{"compound": "amorphous In-Ga-Zn-O (In:Ga:Zn = 1:3:2)", "system": "Ga atom (bonded to 4 O at 1.84 to 1.88 Å), non-defective cell, melt-quench realization 6", "method": "LAK on r2SCAN geometries", "remark": "such values missed their lab check; a learned potential made the glass", "NQCC C_Q for Ga-71 [MHz]": -10.7}
{"compound": "amorphous-phase Ga2O3", "system": "Ga atom (bonded to 4 O; 3.63 Å from the defect) at an O vacancy holding one H (charge -1; as H on metal; the missing O was bonded to 3 Ga; nearest metals Ga at 1.5 Å, Ga at 1.8 Å, Ga at 2.2 Å, Ga at 3.3 Å and Ga at 3.4 Å)", "method": "LAK on r2SCAN geometries", "remark": "such values missed their lab check; a learned potential made the glass; metals trap two of the electrons", "NQCC C_Q for Ga-71 [MHz]": -16.7}
{"compound": "amorphous In-Ga-Zn-O (In:Ga:Zn = 1:4:1)", "system": "Ga atom (bonded to 4 O; 3.45 Å from the defect) at interstitial H (charge -1; as a hydroxyl; nearest metals Zn at 2.7 Å, In at 2.7 Å, In at 3.1 Å, Zn at 3.2 Å and Ga at 3.3 Å)", "method": "r2SCAN", "remark": "such values missed their lab check; a learned potential made the glass; metals trap two of the electrons, and in HSE06 such forms are almost never as stable as charge +1", "NQCC C_Q for Ga-71 [MHz]": -13.7, "electric field gradient asymmetry parameter": 0.53}
{"compound": "amorphous In-Ga-Zn oxide (In:Ga:Zn = 2:3:1)", "system": "Ga atom (bonded to 4 O; 3.51 Å from the defect) at an O vacancy (charge +2; the missing O was bonded to 2 In and 2 Ga; nearest metals Ga at 2.2 Å, In at 2.4 Å, In at 2.5 Å, Ga at 3.0 Å and Ga at 3.3 Å)", "method": "LAK on r2SCAN geometries", "remark": "such values missed their lab check; a learned potential made the glass", "NQCC C_Q for Ga-71 [MHz]": 22.5}
{"compound": "amorphous In-Ga-Zn oxide (In:Ga:Zn = 10:1:1)", "system": "Ga atom (bonded to 4 O; 2.86 Å from the defect) at interstitial H (charge -1; as a hydroxyl; nearest metals In at 2.5 Å, In at 2.7 Å, In at 2.8 Å, Ga at 2.8 Å and Ga at 2.9 Å)", "method": "HSE06 on r2SCAN geometries", "remark": "such values missed their lab check; a learned potential made the glass; it may ionize in a larger cell; metals trap two of the electrons, and in HSE06 such forms are almost never as stable as charge +1", "NQCC C_Q for Ga-71 [MHz]": 16.8}
{"compound": "amorphous In-Ga-Zn oxide (In:Ga:Zn = 2:1:3)", "system": "Ga atom (neighbours O at 1.86, 1.89, 1.89 and 1.93 Å; H at 1.82 Å; nearest metal Zn at 2.87 Å; 1.82 Å from the defect) at an O vacancy with two H 3.6 and 3.9 Å away (charge +2; as one H on metal and a hydroxyl; the missing O was bonded to 1 In and 3 Zn; the metals nearest to the vacant site are Zn at 1.7 Å, Zn at 2.2 Å, Zn at 2.2 Å, In at 2.5 Å and Zn at 3.0 Å)", "method": "r2SCAN", "remark": "such values missed their lab check; a learned potential made the glass", "NQCC C_Q for Ga-71 [MHz]": -9.5, "electric field gradient asymmetry parameter": 0.44}
{"compound": "amorphous InGaO_x (In/Ga = 1/1)", "system": "Ga atom (bonded to 5 O; 3.76 Å from the defect) at an O vacancy holding one H (charge -1; as H on metal; the missing O was bonded to 3 In and 1 Ga; nearest metals Ga at 1.5 Å, In at 2.4 Å, In at 2.4 Å, In at 2.5 Å and Ga at 3.6 Å)", "method": "r2SCAN", "remark": "such values missed their lab check; a learned potential made the glass; it may ionize in a larger cell; metals trap two of the electrons, and in HSE06 such forms are almost never as stable as charge +1", "NQCC C_Q for Ga-71 [MHz]": -20.7, "electric field gradient asymmetry parameter": 0.46}
{"compound": "amorphous GaZnO_x (Ga/Zn = 2/1)", "system": "Ga atom (bonded to 4 O at 1.83 to 1.95 Å), non-defective cell, melt-quench realization 8", "method": "LAK on r2SCAN geometries", "remark": "such values missed their lab check; a learned potential made the glass", "NQCC C_Q for Ga-71 [MHz]": 25.7}
{"compound": "amorphous In-Ga oxide (In:Ga = 1:5)", "system": "Ga atom (with a share of the trapped electrons; neighbours O at 1.84, 1.91 and 1.97 Å; nearest metal Ga at 2.43 Å; 1.39 Å from the defect) at an O vacancy with one H 2.9 Å away (charge -1; as H on metal; the missing O was bonded to 4 Ga; the metals nearest to the vacant site are Ga at 1.4 Å, Ga at 1.5 Å, Ga at 2.4 Å, Ga at 3.5 Å and Ga at 3.8 Å)", "method": "LAK on r2SCAN geometries", "remark": "such values missed their lab check; a learned potential made the glass; metals trap two of the electrons, and in HSE06 such forms are almost never as stable as charge +1; the sign means little, as η is near 1", "NQCC C_Q for Ga-71 [MHz]": -25.5, "electric field gradient asymmetry parameter": 0.88}
{"compound": "amorphous In-Ga-Zn-O (In:Ga:Zn = 4:1:1)", "system": "Ga atom (bonded to 4 O; 3.91 Å from the defect) at an O vacancy (charge +2; the missing O was bonded to 4 In; nearest metals In at 2.2 Å, In at 2.5 Å, In at 2.5 Å, In at 2.6 Å and In at 3.1 Å)", "method": "r2SCAN", "remark": "such values missed their lab check; a learned potential made the glass", "NQCC C_Q for Ga-71 [MHz]": -8.5, "electric field gradient asymmetry parameter": 0.62}
{"compound": "amorphous InGaO_x (In/Ga = 1/2)", "system": "Ga atom (bonded to 5 O; to 6 O without the defect; 1.83 Å from the defect) at an O vacancy (charge +2; the missing O was bonded to 3 Ga; nearest metals Ga at 1.8 Å, Ga at 2.1 Å, Ga at 2.8 Å, In at 3.1 Å and Ga at 3.5 Å)", "method": "HSE06 on r2SCAN geometries", "remark": "such values missed their lab check; a learned potential made the glass", "NQCC C_Q for Ga-71 [MHz]": -16.9}
{"compound": "amorphous GaZnO_x (Ga/Zn = 1/1)", "system": "Ga atom (bonded to 5 O at 1.85 to 1.99 Å), non-defective cell, melt-quench realization 3", "method": "r2SCAN with semicore states", "remark": "such values missed their lab check; a learned potential made the glass", "NQCC C_Q for Ga-71 [MHz]": -8.5}
{"compound": "amorphous GaZnO_x (Ga/Zn = 5/1)", "system": "Ga atom (bonded to 4 O at 1.83 to 1.87 Å) (the 2nd highest in coupling of 3 such), non-defective cell, melt-quench realization 4", "method": "LAK on r2SCAN geometries", "remark": "such values missed their lab check; a learned potential made the glass", "NQCC C_Q for Ga-71 [MHz]": 12.7}
{"compound": "amorphous In-Ga-Zn oxide (In:Ga:Zn = 3:2:1)", "system": "Ga atom (neighbours O at 1.83, 1.88 and 1.89 Å; H at 1.58 Å; nearest metal In at 3.07 Å; 1.58 Å from the defect) at an O vacancy holding two H (charge 0; as two H on metals; the missing O was bonded to 2 In and 2 Ga; nearest metals Ga at 1.6 Å, Ga at 1.9 Å, In at 2.9 Å, In at 3.4 Å and In at 3.5 Å)", "method": "HSE06 on r2SCAN geometries", "remark": "such values missed their lab check; a learned potential made the glass; includes a lasting rearrangement of the glass", "NQCC C_Q for Ga-71 [MHz]": 18.1, "electric field gradient asymmetry parameter": 0.72}
{"compound": "amorphous In-Ga-Zn-O (In:Ga:Zn = 1:3:6)", "system": "Ga atom (bonded to 4 O; 3.49 Å from the defect) at interstitial H (charge +1; as a hydroxyl; nearest metals Zn at 2.3 Å, Zn at 2.4 Å, Zn at 2.5 Å, Ga at 2.8 Å and Zn at 2.8 Å)", "method": "HSE06 on r2SCAN geometries", "remark": "such values missed their lab check; a learned potential made the glass", "NQCC C_Q for Ga-71 [MHz]": 10.9}
{"compound": "amorphous InGaZnO4", "system": "Ga atom (bonded to 4 O; to 5 O without the defect; 3.63 Å from the defect) at interstitial H (charge -1; as H on metal; nearest metals Zn at 1.6 Å, In at 1.9 Å, Zn at 2.5 Å, Ga at 3.5 Å and Ga at 3.5 Å)", "method": "LAK on r2SCAN geometries", "remark": "such values missed their lab check; a learned potential made the glass; usually not the lowest form at this charge", "NQCC C_Q for Ga-71 [MHz]": -24.3}
{"compound": "amorphous In-Ga-Zn oxide (In:Ga:Zn = 2:1:1)", "system": "Ga atom (bonded to 4 O at 1.81 to 1.91 Å), defect-free, quenched sample 8", "method": "r2SCAN with semicore states", "remark": "such values missed their lab check; a learned potential made the glass", "NQCC C_Q for Ga-71 [MHz]": -19.4}
{"compound": "amorphous Ga-Zn oxide (Ga:Zn = 1:5)", "system": "Ga atom (neighbours O at 1.82, 1.82, 1.83 and 1.93 Å; nearest metal Zn at 3.04 Å; 2.48 Å from the defect) at interstitial H (charge +1; as a hydroxyl; nearest metals Ga at 2.5 Å, Zn at 2.6 Å, Zn at 2.9 Å, Zn at 2.9 Å and Zn at 3.0 Å)", "method": "HSE06 on r2SCAN geometries", "remark": "such values missed their lab check; a learned potential made the glass", "NQCC C_Q for Ga-71 [MHz]": 19.3, "electric field gradient asymmetry parameter": 0.74}
{"compound": "amorphous In-Ga-Zn oxide (In:Ga:Zn = 1:2:1)", "system": "Ga atom (bonded to 5 O at 1.83 to 2.28 Å), defect-free, quenched sample 7", "method": "r2SCAN with semicore states", "remark": "such values missed their lab check; a learned potential made the glass", "NQCC C_Q for Ga-71 [MHz]": 17.1}
{"compound": "amorphous In-Ga-Zn-O (In:Ga:Zn = 3:1:2)", "system": "Ga atom (bonded to 4 O; 3.18 Å from the defect) at interstitial H (charge +1; as a hydroxyl; nearest metals Zn at 2.4 Å, Zn at 2.5 Å, Zn at 2.7 Å, Zn at 2.8 Å and Ga at 3.1 Å)", "method": "HSE06 on r2SCAN geometries", "remark": "such values missed their lab check; a learned potential made the glass", "NQCC C_Q for Ga-71 [MHz]": 23.7}
{"compound": "amorphous In-Ga-Zn-O (In:Ga:Zn = 1:1:2)", "system": "Ga atom (bonded to 4 O and 1 H; to 4 O without the defect; 1.72 Å from the defect) at an O vacancy holding one H (charge -1; as H on metal; the missing O was bonded to 1 In, 1 Ga and 2 Zn; nearest metals In at 1.6 Å, Ga at 1.6 Å, Zn at 2.5 Å, Ga at 2.9 Å and Zn at 2.9 Å)", "method": "HSE06 on r2SCAN geometries", "remark": "such values missed their lab check; a learned potential made the glass; metals trap two of the electrons, and in HSE06 such forms are almost never as stable as charge +1; the sign means little, as η is near 1", "NQCC C_Q for Ga-71 [MHz]": 15.6}